Simulation summary

Crystal; Space group; System; Theory; Density of states within about 0.4 eV of the Fermi energy [states/eV per atom]
Al4TaTi; Amm2; neutral missing Ti atom (VTi), 36-atom simulation cell; TPSS; 0.430